* Ba2Cu2O5(110) slab (Pna2_1, no. 33), terminated by O (out of BaO) over Cu, Ba, a half-occupied layer of O, Ba (out of BaO) and BaO: DFT-r2SCAN energy of filled surface states above the top of the valence band 0.27 eV, energy of the lowest unoccupied surface state below the CBM 0.69 eV, directionally averaged tensile surface stress 0.5 N/m
* La3MnAlS7(10-10) slab (P6_3, no. 173), terminated by S over S and La: DFT-r2SCAN energy of filled surface states above the top of the valence band 0.27 eV, directionally averaged tensile surface stress 1.1 N/m